First-principles data

WC gives Cr4Mg (I4/m) a DOS near E_F (about ±0.2 eV) of 0.862 states/eV per atom.

DFT-LDA gives Bi₂SbGaTe₆ (R3m, no. 160) a DOS near E_F (about ±0.2 eV) of 0.153 states/eV per atom.